Calculations on HgAg2GeSOTe2 in P1 (-0.5% (001) biaxial strain) with GGA-PBEsol yield an energy relative to the unstrained cell of 0.166 meV/atom and a mean in-plane stress, positive in tension of -0.200 GPa.
Calculations on Sn3Au3AgIn2 in P3m1 ([11-20]–[0001] shear strain: +2.25%) with SevenNet-0 (machine-learned potential) yield an energy relative to the unstrained cell of 0.181 meV/atom and a shear stress of 0.107 GPa.
With r²SCAN, we obtain for Ga4B3As7 in R3m (-1% (0001) biaxial strain) an energy relative to the unstrained cell of 2.424 meV/atom and a mean in-plane stress, positive in tension of -2.102 GPa.
With r2SCAN+rVV10, we obtain for Sn2As2Te5 in P-3m1 (-0.5% biaxial strain in the (0001) plane) an energy relative to the unstrained cell of 0.387 meV/atom and a mean in-plane stress, positive in tension of -0.399 GPa.
Calculations on NiPtGe2 in Pm (+1.2% (100) biaxial strain) with PET-OMat-S (machine-learned potential) yield an energy relative to the unstrained cell of 2.512 meV/atom and a mean in-plane stress, positive in tension of 2.118 GPa.
Calculations on In3Pd2Y3 in P-62m (-1.6% (0001) biaxial strain) with HSEsol (remark: doubtful) yield an energy relative to the unstrained cell of 4.823 meV/atom.
Calculations on moganite (silicon dioxide) (+1.6% (010) biaxial strain, out-of-plane dimension fixed) with r²SCAN yield an energy relative to the unstrained cell of 1.140 meV/atom and a mean in-plane stress, positive in tension of 1.339 GPa.
Calculations on Mn3Pt7 in C2/m (-3% uniaxial strain along [010]) with PET-OMat-S (machine-learned potential) yield an energy relative to the unstrained cell of 5.551 meV/atom and a uniaxial stress, positive in tension of -3.848 GPa.
Calculations on AlInAuCuTe4 in I-4 (-1.6% (110) biaxial strain) with GGA-PBEsol yield an energy relative to the unstrained cell of 4.252 meV/atom and a mean in-plane stress, positive in tension of -1.460 GPa.
Calculations on K2PbCd2Te4 in C2/m (+2% uniaxial strain along [100], other dimensions held) with SevenNet-l3i5 (machine-learned potential) yield an energy relative to the unstrained cell of 1.169 meV/atom and a uniaxial stress, positive in tension of 0.477 GPa.
Calculations on GaAlLi2K4P4 in I222 (-1.5% (001) biaxial strain) with r²SCAN yield an energy relative to the unstrained cell of 2.346 meV/atom and a mean in-plane stress, positive in tension of -1.049 GPa.
With r²SCAN, we obtain for chalcopyrite ZGP in I-42d (+1% strain applied along the [110] axis) an energy relative to the unstrained cell of 0.831 meV/atom and a uniaxial stress, positive in tension of 1.375 GPa.
Calculations on niobium monoxide (NbO) in Pm-3m (-1.5% strain applied along the [111] axis) with PET-OMAD-S (machine-learned potential) yield an energy relative to the unstrained cell of 2.145 meV/atom and a uniaxial stress, positive in tension of -3.645 GPa.
Calculations on Pt5PbP in P4/mmm (+2.4% biaxial strain in the (110) plane, other dimensions held) with PET-OMat-S (machine-learned potential) yield an energy relative to the unstrained cell of 21.54 meV/atom and a mean in-plane stress, positive in tension of 8.079 GPa.
Calculations on ZrCo2Si2 in I4/mmm (+3% (100) biaxial strain, out-of-plane dimension fixed) with r²SCAN (remark: doubtful) yield an energy relative to the unstrained cell of 32.16 meV/atom.
With WC, we obtain for vacancy-ordered double perovskite Cs2PtCl6 in Fm-3m (+0.8% uniaxial strain along [110]) an energy relative to the unstrained cell of 0.122 meV/atom and a uniaxial stress, positive in tension of 0.160 GPa.